Calculated properties

Q: What does RPBE//rev-vdW-DF2 give for CH2 coadsorbed with acac on Mo(110) (acac preadsorbed at 2.3 nm⁻²) (1.75 nm² cell, acac: acetylacetonate) (remark: the same calculation in rev-vdW-DF2 missed its lab check on clean surfaces; the layer rearranges into a lower form than its reference)?
A: The formation energy relative to CH4(g) and H2(g) is 1.03 eV.

Task: estimate the optB88-vdW//rev-vdW-DF2 result for adsorbed H atom on PF3-precovered Ir(111), PF3 precoverage 2.9 × 10¹⁴ cm⁻² (1.03 nm² of surface per periodic cell) (remark: the same calculation in rev-vdW-DF2 missed its lab check on clean surfaces).
Answer: formation energy referenced to gas-phase H2 -0.45 eV and change in adsorption energy relative to the clean surface (positive = weaker binding) 0.02 eV

Q: What does DFT (r2SCAN) give for an O vacancy near the interface of HfO2 on Ga-terminated GaAs(001) (5.7 Å into the amorphous HfO2 from interface 2, the lower cation-terminated (001) face of GaAs against HfO2, at a site bonded to 3 Hf, Fermi level at the VBM of GaAs, against O2 molecules) (remark: one site in one model; not converged with the cell's size; not checked against measurements)?
A: The E_form(q = +1) is 4.21 eV.

Task: estimate the DFT (r2SCAN) result for Ga_Hf near the a-HfO2/a-In3GaZn2O8 interface (1.4 Å into the amorphous HfO2 from interface 1, at a site bonded to 6 O, Fermi level at the VBM of amorphous In3GaZn2O8, against α-Ga and hcp Hf) (remark: one site in one model; not checked against measurements).
Answer: E_form(q = -1) 6.90 eV